Computed values

r²SCAN run on orthorhombic BBe2CuS4 (Pmc21) finished: cell volume per atom = 14.3 Å^3/atom
r²SCAN run on Li4PdHg2Cd (R3m) finished: cell volume per atom = 17.2 Å^3/atom
GGA-PBEsol run on cubic LiRh4Y (F-43m) finished: cell volume per atom = 16.2 Å^3/atom
r²SCAN run on monoclinic BaO2Sn (C2/c) finished: cell volume per atom = 19.2 Å^3/atom
r²SCAN run on tetragonal BaGe4 (I4/mmm) finished: cell volume per atom = 24.6 Å^3/atom
r²SCAN run on tetragonal LiPbSb (P4/nmm) finished: cell volume per atom = 25.9 Å^3/atom
r²SCAN+rVV10 run on chalcopyrite AgFeSe2 finished: cell volume per atom = 23.6 Å^3/atom
r²SCAN+rVV10 run on AsTeI (C2/m) finished: cell volume per atom = 31.9 Å^3/atom
r²SCAN+D4 run on BC2N (P2221) finished: cell volume per atom = 5.8 Å^3/atom
r²SCAN+rVV10 run on orthorhombic GeSeTe (I212121) finished: cell volume per atom = 30.8 Å^3/atom
r²SCAN run on tetragonal Au2Ga5Sr (P4mm) finished: cell volume per atom = 20.2 Å^3/atom
r²SCAN+rVV10 run on tetragonal GaI5Pb (I-4) finished: cell volume per atom = 41.3 Å^3/atom